DFT results

orthorhombic KNaTaNbO6 (Pmmm) by optB86b-vdW (remark: doubtful: it includes the strain energy of another functional's geometry) -> mixing enthalpy with respect to P4/m Na2TaNbO6 and P4/m K2TaNbO6 9.976 meV per atom